Within r²SCAN, InZn₄Ca₅ [P4/mmm] is found to have a spectral position of the reflectivity minimum of 630 nm and a reflectance at the dip of 49 %.